DFT results

MnNi6As (P4/mmm) by r²SCAN + spin-orbit coupling → orbital moments (spins along c, Mn) 0.016 μB, orbital moments (spins along a, Mn) 0.016 μB
Pm-3m ZrRu(110) on I4mm Pb2ZrTiO6(100) [perovskite (110)] by r²SCAN+rVV10 with HSE06 band edges (remark: this method failed a lab check: a barrier's change between two metals on one substrate) → electron barrier 0.53 eV, hole barrier 2.58 eV
rhombohedral Na4Ce3PuS8 (R-3m) by r2SCAN → mean Bader charge (Na) 0.87 e, mean Bader charge (Ce) 1.87 e, mean Bader charge (Pu) 1.84 e, mean Bader charge (S) -1.37 e
Bi2W2O9 (Pbcn), interstitial Bi by r²SCAN with HSE06 band edges → transition level below conduction band (+3/+1) 1.04 eV
triclinic Li5Cu3O6 (P1) by r²SCAN shifted to the HSE06 gap → direct absorption at 589 nm 24 per μm
trigonal WMoSe4 (P-3m1), negative charge carriers (e⁻) by r²SCAN + spin-orbit coupling (remark: The undoped crystal's own electrons and holes change the coefficient by 10 μV/K or more up to 10¹⁸ per cm³ at 900 K, and the second set's often at heavier doping and lower temperature too. Those values hang on the gap, and on giving electrons and holes the same relaxation time. r2SCAN usually makes a gap too narrow. HSE06 gives these bands a gap of 1.31 eV) → highest power factor over relaxation time (300 K) 16 ×10¹⁰ W/(m K² s), highest power factor over relaxation time (600 K) 37 ×10¹⁰ W/(m K² s), highest power factor over relaxation time (900 K) 55 ×10¹⁰ W/(m K² s)
tetragonal Mn3FeN4 (I-42m) by r²SCAN + spin-orbit coupling → magnetic anisotropy constant -0.55 MJ/m³, magnetic anisotropy energy -0.075 meV per magnetic atom
hexagonal Ca5P3F (P6_3/mcm), negative charge carriers (e⁻) by HSE06 + spin-orbit coupling → Seebeck coefficient at 900 K (doping 1e+18 per cm³) -740 μV/K, Seebeck coefficient at 900 K (doping 1e+19 per cm³) -545 μV/K, Seebeck coefficient at 900 K (doping 1e+20 per cm³) -348 μV/K, Seebeck coefficient at 900 K (doping 1e+21 per cm³) -162 μV/K
double perovskite Ba2NiOsO6 by HSE06 → calculated band gap 0.82 eV
Ti2FeAl (P4/mmm) by r²SCAN + spin-orbit coupling → magnetic anisotropy constant 0.043 MJ/m³, magnetic anisotropy energy 0.016 meV per magnetic atom
hexagonal Sc3Ni2IrSn3 (P-62m), 193Ir Mössbauer resonance by r2SCAN → quadrupole splitting (Ir) 4.00 mm/s, field gradient Vzz (Ir) 26.0 ×10²¹ V/m², field gradient's asymmetry (Ir) 0.00
orthorhombic Zn2TaN3 (Cmc2_1) by r2SCAN → hole polaron mass 2.4 m_e
ZrSe5 (Cmcm), electrons by r²SCAN + spin-orbit coupling (remark: The undoped crystal's own electrons and holes change the coefficient by 10 μV/K or more up to 10¹⁸ per cm³ at 300 K, up to 10¹⁹ at 600 K and up to 10²⁰ at 900 K, and the second set's often at heavier doping and lower temperature too. Those values hang on the gap, and on giving electrons and holes the same relaxation time. r2SCAN usually makes a gap too narrow. HSE06 gives these bands a gap of 0.19 eV) → Seebeck coefficient at 600 K (doping 1e+21 per cm³) -41 μV/K
AgInSe2 (101) grown on ZnSnAs2 (101), coincidence cell 2 by r²SCAN+rVV10 with HSE06 band edges (remark: this method missed its lab check) → valence offset (film less substrate) -0.42 eV, conduction offset (film less substrate) -0.18 eV
rhombohedral BaHf(BO3)2 (R-3c), Al_Hf, in the growth that favours it most by r²SCAN with HSE06 band edges (remark: further charges may be stable) → formation energy with Fermi level in mid gap -0.31 eV
triclinic CaGe2O5, Sb_Ge, site 1b at 0 0 0.5, in the growth that favours it most by r²SCAN with HSE06 band edges → formation energy with Fermi level in mid gap -0.35 eV